DFT results

Formula & Symmetry & Case & Theory & Remark & Result & observed \\
\hline
monoclinic Ta$_2$Re$_5$ & C2/m, No. 12 & - & PBEsol & - & volume 15.4 Å³ per atom & - \\
HfTaSi & - & (100) film, about 11 Å thick (on the ordered crystal's own axes), with Nb for the outermost Ta & PBEsol & - & work function 4.09 eV & - \\
cubic La$_2$Zr$_2$O$_7$ & Fd-3m, No. 227 & Sn dopant on a Zr site, sublattice concentration 1/8 & r2SCAN+rVV10 & - & substitution energy 5.38 eV & - \\
rhombohedral Sr$_2$TlSbO$_6$ & R-3, No. 148 & Ge dopant on a Tl site, sublattice concentration 1/4 & r2SCAN & - & lattice constant a 5.799 Å; lattice constant c 14.09 Å; mean distance from the doped site to its 6 nearest neighbours 1.973 Å; change in volume per atom -2.582 % & - \\
rhombohedral Ag$_3$Ga$_2$Al$_6$ & R-3m, No. 166 & neutral vacant Al site (next to 9 Al and 3 Ga), 44-atom cell, μ$_i$ = μ$_i$(pure element) & r2SCAN & doubtful & formation energy 0.45 eV & - \\
rhombohedral In$_3$Se (10-10) surface & R-3m, No. 166 & 6.8 Å thick film & HISS & doubtful: it includes the strain energy of another functional's geometry & surface energy 0.29 J/m² & - \\
ZnN6 & C2 & Bi substituting for Zn, 1 in 6 & AM05 & doubtful: it includes the strain energy of another functional's geometry & substitution energy 2.32 eV & - \\
orthorhombic HfZrTi$_2$Si$_8$ & Pmm2, No. 25 & - & r2SCAN-L & - & density of states within about 0.4 eV of the Fermi level 0.279 states/eV per atom & - \\
tetragonal Sr$_4$ZnIn (1 1 0) surface & P4/mmm, No. 123 & 5.6 Å thick film & PBEsol & - & work function 2.69 eV & - \\
tetragonal YScInN$_3$ & P4/nmm, No. 129 & neutral vacant Y site, 48-atom cell, μ$_i$ = μ$_i$(pure element) & r2SCAN & - & formation energy 9.54 eV & - \\
monoclinic CuSeO$_4$ & C2/c, No. 15 & - & DD-r2SCANH & - & computed widest gap near the Fermi level 5.391 eV; computed gap between filled and empty levels 5.391 eV; largest spin moment on one atom 0.806 μB & CuSeO4 (Pnma): ordered moment 0.9 μB (for Cu, 7.2 K) \\
Ca7Pd2Au2 & Imm2 & (010) surface, 22.9 Å film & r2SCAN & - & work function 3.06 eV & - \\
monoclinic Ti$_3$Al$_7$ (1 1 0) surface & C2/m, No. 12 & 11.2 Å thick film & r2SCAN & - & surface energy 1.84 J/m² & - \\
trigonal MgYZn & P31m, No. 157 & Al dopant on a Mg site, sublattice concentration 1/9 & HSE06 & doubtful: it includes the strain energy of another functional's geometry & substitution energy -0.57 eV & - \\
orthorhombic V$_2$Pd$_3$ (1 0 0) surface & Cmcm, No. 63 & 13.5 Å thick film & MS-B86bl & - & work function 4.36 eV & - \\
CaNbB4 & P6/mmm & (11-20) surface, 9.3 Å film & r2SCAN & - & density of states within about 0.2 eV of the Fermi level 0.345 states/eV per atom & - \\
cubic MnFe$_2$Ge (1 1 0) surface & F-43m, No. 216 & 6.0 Å thick film & PBEsol & - & mean distance to the nearest neighbour 2.403 Å; distance between the film's outermost nuclei 4.311 Å; shortest distance between two atoms 2.363 Å & - \\
Pt4S2Se3Te3 & Pm & - & optB86b-vdW & - & density of states within about 0.4 eV of the Fermi level 0.304 states/eV per atom & - \\
tetragonal NbCu$_2$Zn$_3$ (1 1 0) surface & P4/mmm, No. 123 & 4.0 Å thick film & PBEsol & - & density of states within about 0.2 eV of the Fermi level 0.575 states/eV per atom & - \\
tetragonal La$_9$AlSn$_2$ & P4/mmm, No. 123 & Pb dopant on a Sn site, sublattice concentration 1/4 & PBEsol & - & density of states within about 0.4 eV of the Fermi level 1.180 states/eV per atom & - \\
hexagonal Ta$_4$V$_3$ & P6/mmm, No. 191 & neutral vacant vanadium site, supercell size: 28 atoms & PBEsol & - & density of states within about 0.4 eV of the Fermi level 1.052 states/eV per atom & - \\
rhombohedral K$_4$CdCl$_6$ & R-3c, No. 167 & neutral Cd on the K site (8-fold site), supercell size: 44 atoms & HSE06 & - & computed widest gap near the Fermi level 2.680 eV; computed gap between filled and empty levels 1.323 eV; net spin moment of the cell 1 μB; largest spin moment on one atom 0.383 μB & - \\
trigonal Fe$_5$Si (10-10) surface & P-3m1, No. 164 & 13.6 Å thick film & HSE06 & - & density of states within about 0.2 eV of the Fermi level 0.302 states/eV per atom; spin polarisation near the Fermi level -27.76 %; largest spin moment on one atom 3.052 μB & - \\
monoclinic Ba$_2$Zn$_4$SiGe$_3$O$_{14}$ & Pm, No. 6 & - & HSE06 & doubtful: it includes the strain energy of another functional's geometry & energy of mixing from BaZn2Si2O7 and BaZn2Ge2O7 in the Cmcm structure 1.156 meV/atom & - \\
tetragonal TaNb$_4$Cu$_4$Si$_4$ & I4/m, No. 87 & Ag dopant on a Cu site, sublattice concentration 1/8 & SevenNet-l3i5 (machine-learned potential) & - & substitution energy 0.77 eV & - \\
hexagonal Hf$_2$Mo$_3$Si & P6$_3$/mmc, No. 194 & Zr dopant on a Hf site, with 25% zirconium & BEEF-vdW & - & density of states within about 0.4 eV of the Fermi level 0.725 states/eV per atom & - \\
hexagonal TiNb$_2$C (10-10) surface & P6$_3$/mmc, No. 194 & 10.6 Å thick film & SevenNet-0 (machine-learned potential) & - & surface energy 2.56 J/m² & - \\
hexagonal HfTe$_2$ & P6$_3$mc, No. 186 & Ta dopant on a Hf site, sublattice concentration 1/8 & rVV10 & doubtful & substitution energy 1.69 eV & - \\
tetragonal BaIr$_2$GaSn & P4/nmm, No. 129 & neutral Sn on the Ir site (4-fold site), supercell size: 30 atoms & r2SCAN & - & density of states within about 0.4 eV of the Fermi level 0.516 states/eV per atom & - \\
tetragonal WRh$_8$ & I4/mmm, No. 139 & - & PBEsol & - & density of states within about 0.4 eV of the Fermi level 1.012 states/eV per atom & - \\
rhombohedral Sc$_2$TeSe & R-3m, No. 166 & - & HSE06 & - & density of states within about 0.4 eV of the Fermi level 0.440 states/eV per atom & - \\
rhombohedral Ru$_5$Ni & R32, No. 155 & - & vdW-DF3-opt1 & - & density of states within about 0.4 eV of the Fermi level 0.991 states/eV per atom & - \\